Computed values

monoclinic ordered Zr$_{0.25}$Hf$_{0.75}$O$_{2}$ [No. 10]
functional: DFT (r2SCAN)
bulk elastic modulus: 223 GPa

cubic ordered Mg$_{0.75}$Zn$_{0.25}$O [No. 221]
functional: DFT-PBEsol
bulk elastic modulus: 166 GPa